Computed values

Within DFT (r2SCAN), Mn at the coincidence-lattice interface between Rh(111) and Si-terminated 3C-SiC(111) (A = 0.75 nm² per solute, coincidence lattice of 4:3 surface meshes, azimuthal rotation 30°, SiC strained by 0.7% and 0.7%) (remark: not checked against measurements; an idealized interface, with no sites tried inside the SiC; the conductor would break within itself first) is found to have an E<sub>seg</sub>,FS (solute, bulk Rh substitutional site to Rh fracture surface, negative if bound) of -0.31 eV. Al at the Σ3 symmetric tilt boundary with (112) boundary plane and [1-10] tilt axis in fcc Rh (solute concentration at the boundary of 1 atom/0.71 nm²) was studied in DFT (r2SCAN) (remark: not checked against measurements), where its segregation energy to the free surface, referenced to a substitutional solute in bulk Rh, most favourable site on either fracture surface (negative favours segregation) equals -0.37 eV. interfacial Si in the Rh(111)/Ta-TaN(0001) coincidence interface (Ta-terminated TaN, WC structure type) (A = 1.00 nm² per solute, coincidence lattice of 16:13 surface meshes, azimuthal rotation 13.9°, TaN strained by 1.5% and 1.5%) was studied in DFT (r2SCAN) (remark: not checked against measurements; an idealized interface, with no sites tried inside the TaN; the host has moments that may be an artifact; the conductor would break within itself first), where its E<sub>seg</sub>,FS (solute, bulk Rh substitutional site to Rh fracture surface, negative if bound) equals -0.62 eV. Within DFT (r2SCAN), S at the coincidence-site interface formed by Rh(111) and wurtzite-type AlN(000-1) with N termination (A = 0.75 nm² per solute, coincidence lattice of 4:3 surface meshes, azimuthal rotation 30°, AlN strained by -0.1% and -0.1%) (remark: not checked against measurements; an idealized interface, with no sites tried inside the AlN) is found to have an E<sub>seg</sub>,FS (solute, bulk Rh substitutional site to Rh fracture surface, negative if bound) of -3.51 eV.